Within HSE06, vacant Ga site near the interface of pseudomorphic Al₀.₂₅Ga₀.₇₅N on GaN(0001) (d = 4.2 Å from interface 2 into GaN, (0001̄) N-face of GaN abutting Al₀.₂₅Ga₀.₇₅N, NN: 4 N) (remark: one site in one model; shallow levels aren't counted; the defect moves or rebonds away from this site; includes a wider rearrangement of the stack) is found to have a stable charge state at the VBM of GaN of 4 e and a stable charge state for the Fermi level at the GaN conduction band minimum of -3 e.